DFT results

MgCd2Sc6Zn3 (Cmmm) by PET-MAD-S 1.6 (machine-learned potential) → ΔH_f -0.3 eV atom⁻¹
Ni3Sn-type La3Al (P63/mmc) by PBEsol → ΔH_f -0.2 eV atom⁻¹
MoPt3 (P4/mmm) by PBEsol → ΔH_f -0.3 eV atom⁻¹
SrScF5 (P-1) by rVV10 (remark: doubtful: it includes the strain energy of another functional's geometry) → ΔH_f -3.9 eV atom⁻¹
CoNi3Al2 (P2/m) by HSE06 (remark: doubtful) → ΔH_f -0.5 eV atom⁻¹
I3BrCl4 (Pm) by r2SCAN+D3(BJ) → ΔH_f -0.3 eV atom⁻¹
Ge3Al5 (Cmmm) by PBEsol → ΔH_f 0.1 eV atom⁻¹
HfIrCu2 (P4/mmm) by vdW-DF3-opt2 → ΔH_f -0.4 eV atom⁻¹
HfTi2S5Se (P3m1) by rVV10 → ΔH_f -1.5 eV atom⁻¹
CdN2 (P6/mmm) by r2SCAN → ΔH_f 0.1 eV atom⁻¹
TeOH2 (Pca21) by HSE06+D3(BJ) (remark: doubtful: it includes the strain energy of another functional's geometry) → ΔH_f 0.0 eV atom⁻¹
Ag2CdSiS4 (Pmn21) by HSE06 → ΔH_f -0.6 eV atom⁻¹
LiNbOsPb (F-43m) by SevenNet-l3i5+D3(BJ) (machine-learned potential) → ΔH_f 0.1 eV atom⁻¹
LiFePb2O6 (R3) by PBEsol → ΔH_f -1.2 eV atom⁻¹
CuGaSeS (Cc) by LDA → ΔH_f -0.5 eV atom⁻¹
Hf3NbN4 (P-6m2) by MACE-MPA-0 (machine-learned potential) → ΔH_f -1.6 eV atom⁻¹
Y2ZrInO (P4/mmm) by r2SCAN → ΔH_f -1.5 eV atom⁻¹
YHfN (P-6m2) by rMS-RPBEl → ΔH_f -0.9 eV atom⁻¹
BaMnSb (P4/nmm) by PBEsol (remark: not the ground state) → ΔH_f -0.4 eV atom⁻¹
Ag2HgGeS4 (I-42m) by PBEsol+D3(BJ) (remark: doubtful: it includes the strain energy of another functional's geometry) → ΔH_f -0.3 eV atom⁻¹
HgZnSe2 (Pmc21) by r2SCAN+SOC → ΔH_f -0.5 eV atom⁻¹
Cd5Cu (P4/mmm) by PET-OMAD-S (machine-learned potential) → ΔH_f 0.0 eV atom⁻¹
Pb2OSe (I-42d) by WC → ΔH_f -0.6 eV atom⁻¹
L10 CoPd by MACE-MPA-0 (machine-learned potential) (remark: not the ground state) → ΔH_f 0.2 eV atom⁻¹